DFT results

Q: What does HSE06 give for the (001) surface of Pd4Al [P213] (13.2 Å film)?
A: The E_vac − EF is 4.6 eV.

Task: estimate the HSE06 result for a neutral vacant titanium site (13-fold site) in Ti6IrGe2 [P-62m] (27-atom cell, μi = μi(pure element)) (remark: doubtful: it includes the strain energy of another functional's geometry).
Answer: formation energy E_f 3.1 eV